Computed values

Within harmonic transition-state theory on r2SCAN+rVV10//rev-vdW-DF2, SiF2N(CH3)2* → SiFN(CH3)2* + F* on the Si-terminated Mo3Si(110) surface (remark: the same calculation in rev-vdW-DF2 missed its lab check on barriers) is found to have a log10 kf(200 °C) in s⁻¹ of 3.9, a log10 kf(300 °C) in s⁻¹ of 5.5, a log10 kf(400 °C) in s⁻¹ of 6.5 and a log10 of the reverse rate constant in s⁻¹ at 300 °C, per site at unit coverages of 9.7.
Ag on Si's site in WSi2 (I4/mmm) was studied in RPBE on r2SCAN geometries (remark: not checked against measurements; may not be converged with the cell's size), where its defect formation energy of dissolved Ag, chemical potentials fixed by bulk Ag and bulk Si equals 2.61 eV.
the reaction Ir(C2H4)2(Cp)* + O* → Ir(cyclo[CCHCHCHCH])(C2H4)2* + OH* on Ir(111) was studied in rev-vdW-DF2 (remark: this method missed its lab check; a lower path, on which other bonds change too, may exist), where its activation energy Ea (reference: reactants adsorbed separately) equals 0.64 eV.
A surface N atom (bonded to H and Al, and to C of the adsorbate; accepting 2 H bonds from N, donating an H bond to N; level with the adsorbate-free surface's top heavy atom) beside reacted CF2 (turned into CHF2 (with H from the slab, on N)) on NH2/NH3-terminated AlN(0001) (3:1, one adsorbate on each top Al atom) (coverage 1.00 per nm²) was studied in r2SCAN ΔSCF on r2SCAN+rVV10 geometries (remark: its lab check passed, but had no case like this; the slab has an unscreened polarization field; other products may be lower), where its core-hole screening contribution to the N 1s BE shift relative to the substrate signal equals 0.93 eV.
Within transition-state theory on optB88-vdW//r2SCAN+rVV10, the reaction O-H* + Ru(C6H6)(chd) → O-Ru(chd)(C6H6·H)* (Ru(C6H6)(chd) = (benzene)(1,3-cyclohexadiene)ruthenium) on native oxide of molybdenum, modeled as amorphous MoO3 with 4.1 OH per nm² (1.46 nm² cell, gas at 10 Pa) (remark: r2SCAN+rVV10 missed its lab check on sticking probabilities; a lower path may exist; from a constrained structure, not a true saddle; its electronic state is in doubt; one patch of a glass that a learned potential made; with estimated vibrations) is found to have a log10(k/s⁻¹) from the adsorbed state at 250 °C of -8.5.
B-doped wurtzite AlN with B on 16.7% of cation sites, filling adjacent (0001) planes one after another (stress-free, Al40B8N48 cell) was studied in LDA, where its c-axis longitudinal speed of sound under open-circuit conditions equals 11.35 km/s.
The reaction [C2H5O]* + Hf(OtBu)4 → OtBu* + [C2H5O]Hf(OtBu)3 (Hf(OtBu)4 = tetrakis(tert-butoxo)hafnium) at a full inhibitor layer of ethanol (bound by EtOH + OH* → C2H5O* + H2O; 5.9 per nm²) on amorphous HfO2 with 6.7 OH/nm² (1.19 nm² cell) was studied in r2SCAN+rVV10 (remark: not checked against measurements; crowded by its periodic images; from a constrained structure, not a true saddle; one patch of a glass that a learned potential made; the constraint may raise the top), where its activation energy from the adsorbed state equals 2.91 eV.
one Sn atom on suspended single-layer 1H-WSe2 with one O substituting for Se on the upper side (at the transition state for passing through) was studied in r2SCAN+rVV10, where its sheet distortion energy (E_dist) equals 7.11 eV.
Within r2SCAN+rVV10, the reaction Br* + H* → HBr (ligand's removal by adsorbed hydrogen; following HBr → Br* + H*) on bare Rh(111) (0.99 nm² cell) (remark: r2SCAN+rVV10's magnetism here may be an artefact) is found to have a ΔE_ZPE of the reaction, with the products at infinite separation of -0.02 eV.
Within TASK, an O vacancy with added 2 H near the interface of amorphous Al2O3 on amorphous SiO2 (0.6 Å into the amorphous Al2O3 from interface 1) (remark: one site in one model; a metastable level in HSE06; includes a wider rearrangement of the stack; the same calculation in HSE06 missed its lab check) is found to have a (+2/+1) charge transition level above the VBM of amorphous Al2O3 of 4.31 eV and a (+1/0) charge transition level above the VBM of amorphous Al2O3 of 0.03 eV.
Ir adatom on free-standing graphene with a divacancy having 4 edge C atoms substituted by N was studied in r2SCAN+rVV10 (remark: this method missed its lab check), where its adsorption energy at the most stable site, relative to the isolated atom (positive = bound) equals 8.57 eV, its ΔE at the most stable site vs. bulk Ir equals -0.99 eV and its ΔE at the most stable site, relative to an adatom on the defect-free sheet equals -7.38 eV.
the reaction Al(C2H5)2* + TiCpCl3* → Al(C2H5)2Cl* + TiCpCl2* on Al-terminated Al3Ti(110) was studied in harmonic transition-state theory on rev-vdW-DF2 (remark: this method missed its lab check on barriers; a lower minimum lies just before the saddle), where its log10 k_fwd (s⁻¹ per site, unit coverages) at 200 °C equals 11.9, its log10 k_fwd (s⁻¹ per site, unit coverages) at 300 °C equals 11.7 and its log10 k_fwd (s⁻¹ per site, unit coverages) at 400 °C equals 11.6.
An O atom (bonded to 2 In and 2 Zn; 3.98 Å from the defect) at interstitial H (charge -1; as a hydroxyl; nearest metals In at 2.6 Å, Zn at 2.6 Å, In at 2.6 Å, Zn at 2.7 Å and In at 2.9 Å) in amorphous In-Zn mixed oxide with a molar In-to-Zn ratio of 1:1 was studied in LAK on r2SCAN geometries (remark: such values missed their lab check; a learned potential made the glass; it may ionize in a larger cell; metals trap two of the electrons, and in HSE06 such forms are almost never as stable as charge +1), where its ¹⁷O NMR quadrupolar coupling parameter C_Q equals 2.51 MHz.
Within LAK on r2SCAN geometries, a Zn atom (bonded to 3 O and 1 H; to 4 O without the defect; 1.72 Å from the defect) at interstitial H (charge -1; as H on metal; nearest metals Zn at 1.7 Å, Zn at 1.7 Å, Ga at 2.8 Å, Zn at 3.0 Å and In at 3.1 Å) in amorphous In-Ga-Zn-O (In:Ga:Zn = 5:1:6) (remark: such values missed their lab check; a learned potential made the glass; usually not the lowest form at this charge) is found to have a ⁶⁷Zn NQCC (C_Q) of 18.8 MHz.
gaseous ScCl2(OiPr) (name: dichloro(isopropoxo)scandium) was studied in binary-encounter-Bethe (BEB) theory on Hartree-Fock orbitals with an ωB97M-V threshold (remark: not checked against measurements; Hartree-Fock's electronic state may differ from DFT's), where its total electron-impact ionization cross section Q_ion(12 eV) equals 0.169 Å², its total electron-impact ionization cross section Q_ion(15 eV) equals 1.90 Å², its total electron-impact ionization cross section Q_ion(20 eV) equals 6.12 Å², its total electron-impact ionization cross section Q_ion(30 eV) equals 12.0 Å², its total electron-impact ionization cross section Q_ion(50 eV) equals 17.1 Å² and its total electron-impact ionization cross section Q_ion(70 eV) equals 18.2 Å².
2,2,6,6-tetramethyl-3,5-heptanedione (enol) adsorbed on bare Mo(110) (coverage 0.65 per nm², intact) was studied in vdW-DF2 (remark: the same calculation in r2SCAN+rVV10 missed its lab check), where its E_slab+ads − E_slab − E_ads,free equals -1.38 eV.
the gas-phase oxidative addition CuCl + SiH4 → CuH(SiH3)Cl was studied in PBE0-D3(BJ)//ωB97X-D3(BJ) (remark: the same calculation in ωB97M-V missed its lab check on transition metals' reaction enthalpies; a species has a lower, rearranged form; a species is a high-lying triplet, not what would really form), where its heat of reaction ΔH at 298 K equals 173.9 kJ/mol.
Within r2SCAN ΔSCF on r2SCAN+rVV10 geometries, a C atom (bonded to 3 H and C; C-C 1.52 Å) of intact adsorbed SiMe3(NEt2) on O(2×2)/Ru(0001) surface with hcp-site O at 1/4 ML coverage (coverage 0.99 per nm²) (remark: not checked against measurements) is found to have an initial-state part of the C 1s shift (relative to C bonded to 3 H and C in gaseous SiMe3(NEt2), after adding the adsorbate-free surface's work function) of 1.15 eV.
Within transition-state theory on optB88-vdW//r2SCAN+rVV10, MoO2Cl2 adsorbed on a full inhibitor layer of (dimethylamino)trimethylsilane (bound by SiMe3(NMe2) + H* → SiC3H9* + C2H7N; 2.5 per nm²), less one molecule per cell, on amorphous Si2N2O with 1.7 NH2, 3.4 OH and 3.4 NH per nm² (1.18 nm² cell) (remark: not checked against measurements; one patch of a glass that a learned potential made; the slab has a lower form; with estimated vibrations) is found to have an Arrhenius activation energy Ea,des for desorption of the intact molecule, T = 400 °C of 1.10 eV, a log10[k_des,mol (s⁻¹)] at 250 °C of 8.2, a log10[k_des,mol (s⁻¹)] at 400 °C of 10.6 and a log10[k_des,mol (s⁻¹)] at 550 °C of 12.1.
a freestanding ZrO2 membrane with (111) faces and 5 cation layers, derived from the polar oIII polymorph (Pca2_1) (polar axis c, in-plane lattice relaxed, with areas as cut, bare) was studied in one-shot HSE06 on r2SCAN+rVV10 orbitals and geometries (remark: not checked against measurements; includes the effect of the field from its faces' net charge), where its slab energy in excess of the bulk crystal divided by the total area of both surfaces equals 1.202 J m-2 and its total energy relative to the bulk m-phase (P21/c) equals 405.6 meV per cation.
Within rev-vdW-DF2//r2SCAN+rVV10, the reaction O-H* + O-BCl2* → (O)2BCl* + HCl (later ligand exchange; following O-H* + BCl3 → O-BCl2* + HCl; the grafted B is bonded to one O of the surface) on hydroxylated (0001) surface of α-Al2O3 with a bridging OH density of 15.3 nm⁻² (1.37 nm² cell) (remark: r2SCAN+rVV10 missed its lab check on barriers) is found to have an Ea of 0.43 eV, a ΔE‡_rev (adsorbed products) of 0.85 eV and an overall activation energy, largest rise from any state to a later one, with desorption included of 0.59 eV.
N,N'-dimethylacetamidinate adsorbates on the Al/Rh-terminated RhAl(110) surface (1.77 nm² cell, Me-amd: N,N'-dimethylacetamidinate) was studied in rev-vdW-DF2 (remark: a forced packing, past saturation), where its eΦ at an adsorbate coverage of 4.5 per nm² equals 2.68 eV and its adsorbate Bader charge, averaged over the adlayer, at 4.5 adsorbates/nm² equals -0.77 e.
Within r²SCAN, O vacancy near the amorphous Al2O3/amorphous InGaZn4O7 interface (1.4 Å into the amorphous InGaZn4O7 from interface 2, total charge 0, reaction: the O vacancy + H2 → 2 H on its cations) (remark: one path at one site in one model; not checked against measurements) is found to have an energy of the transition state with respect to the neutral site plus free H2 of 1.42 eV and an EFS relative to neutral site + H2(g) of 0.20 eV.
an isolated system of one neutral magnesium atom and one neutral bismuth atom (lowest electronic state found) was studied in scalar-relativistic r2SCAN, where its highest occupied molecular orbital (HOMO) energy at r = 0.6 Å equals -2.56 eV, its highest occupied molecular orbital (HOMO) energy at r = 0.7 Å equals -3.69 eV, its highest occupied molecular orbital (HOMO) energy at r = 0.8 Å equals -6.21 eV, its highest occupied molecular orbital (HOMO) energy at r = 0.9 Å equals -6.49 eV, its highest occupied molecular orbital (HOMO) energy at r = 1 Å equals -6.30 eV and its highest occupied molecular orbital (HOMO) energy at r = 1.1 Å equals -5.93 eV.